DFT results

cubic Pt3Si(111) (Pm-3m, No. 221); r²SCAN (remark: on (111), O next to Si, H to Pt); barrier to splitting gaseous H2O in r2SCAN 0.43 eV; barrier to splitting adsorbed H2O in r2SCAN 0.95 eV; transition-state energy for splitting H2O in r2SCAN 0.43 eV; energy of H2O's fragments side by side in r2SCAN -0.87 eV
rhombohedral TiHfC2 (R-3m, No. 166), dilute Cu solute; r²SCAN; heat of solution of Cu 1.86 eV; heat of solution of Cu at saturation 1.86 eV; change of volume by one atom of Cu 9.6 Å³; excess of the heat at saturation over that from the element 0.00 eV
monoclinic Bi2Sr9Te6 (P21/c, No. 14); r²SCAN+rVV10; volume 39 Å³ per atom
trigonal ZrGa2Se2S2(11-20) (P3m1, No. 156); r²SCAN; surface energy 0.7 J/m²
monoclinic W3TeS5 (C2/m, No. 12); r²SCAN; net moment 0.0 μB per atom
monoclinic GaPdTe4 (P2/m, No. 10); r²SCAN+rVV10; volume 25 Å³ per atom
Tc3C2 (P63/mmc); r²SCAN; shear modulus 233 GPa; Young's modulus 579 GPa
orthorhombic WMg3N4 (Pnma, No. 62); r²SCAN+rVV10; net moment 0.0 μB per atom
trigonal LiAs4S6I (P-31m, No. 162); HSE06+D3; energy of formation -0.3 eV per atom
orthorhombic HfRaN2 (Pna21, No. 33); r²SCANh; calculated least direct gap 2.61 eV; density 8.71 g/cm³; energy above competing phases 35 meV/atom
cubic Hg8PtCo (Pm-3m, No. 221); r²SCAN; energy of formation 0.0 eV per atom
monoclinic In18TlSb5S36 (Pm, No. 6); HSEsol; calculated band gap 1.1 eV